Computed values

compound, symmetry, system, functional, remark, surface formation energy [J/m2]
Hf2Co3Si4(001) surface, P21/c, 9.6 Å film, MACE-MPA-0 (machine-learned potential), -, 2.3
Pt2Ni5(101) surface, I4/mmm, 7.9 Å film, MEAM (force field), -, 1.7
RuCo2Ag, P3m1, "(11-20) surface, 6.6 Å film", r2SCAN meta-GGA, -, 1.8
BaRhPd2Ga4(11-20) surface, R-3m, 8.5 Å film, vdW-DF-cx, doubtful: it includes the strain energy of another functional's geometry, 1.1
NbPdGa(110) surface, I4mm, 10.2 Å film, PET-MAD-S 1.6 (machine-learned potential), -, 1.9
Hg3ZnSe4(100) surface, I-42m, 12.0 Å film, DFT-LDA, doubtful: it includes the strain energy of another functional's geometry, 0.8
Ti4AuGaC2(11-20) surface, P-6m2, 7.6 Å film, r2SCAN meta-GGA, -, 2.3
ScHfIr2, I4/mmm, "(100) surface, 4.4 Å film", optB88-vdW, doubtful: it includes the strain energy of another functional's geometry, 1.9
FrAsH(010) surface, C2/m, 11.5 Å film, HSE06 hybrid DFT, doubtful: it includes the strain energy of another functional's geometry, 0.3
MgLaSn(100) surface, P4/nmm, 13.8 Å film, HISS, doubtful: it includes the strain energy of another functional's geometry, 1.0
MgCd2STe2(11-20) surface, P3m1, 6.6 Å film, SG4, doubtful: it includes the strain energy of another functional's geometry, 0.3
LaPt2SnP(110) surface, P4/nmm, 6.7 Å film, r2SCAN meta-GGA, -, 1.0